[DFT-r2SCAN] MgCu2SiSe2S2(1 0 0) surface (space group C2, #5), terminated by half a plane of Cu, with SeS beneath, from the bulk band edges: E_vac − E_CBM = 3.24 eV
[r2SCAN+rVV10] CdHg2S3(1 3 -3) surface (space group Cc, #9), CdHg2S3-terminated, with CdHg2S3 beneath, from the bulk band edges: E_vac − E_CBM = 5.65 eV
[DFT-HSE06] pyrite-type tin(IV) oxide(1 1 1) surface, terminated by 3 O, with Sn4O2 beneath, from the bulk band edges: E_vac − E_CBM = 6.68 eV [measured: SnO2 (P42/mnm): electron affinity = 4.8 eV]
[r2SCAN+rVV10] zinc blende cadmium(II) selenide(1 1 0) surface (space group F-43m, #216), CdSe-terminated, with CdSe beneath, from the bulk band edges: E_vac − E_CBM = 4.95 eV [measured: CdSe (P63mc): electron affinity = 4.95 eV (approximate value)]